Compound, Space group, Functional, B_0 [GPa]
tetragonal UNi5Si3, "P4/mmm, no. 123", PET-OMat-S (machine-learned potential), 168